r²SCAN run on oxygen vacancy (V_O) in amorphous indium zinc oxide with In:Zn = 1:3, 153-atom cell, configuration 1 (remark: a learned potential made the glass; not checked against measurements) finished: mean energy over all O sites, relative to the most stable form found (charge +2, each only locally relaxed) = 1.61 eV
r²SCAN run on interstitial H in amorphous In2O3 (in cells of 150 atoms), 150-atom cell, configuration 2 (remark: a learned potential made the glass; not checked against measurements) finished: mean energy over all O sites, relative to the most stable form found (charge +1) = 1.03 eV, standard deviation of the energy over all O sites (charge +1) = 0.43 eV